First-principles data

1. RbNaTeI6 (P312): DFT-PBEsol (remark: doubtful: two programs disagree under PBEsol) signed birefringence (nε − nω) -0.144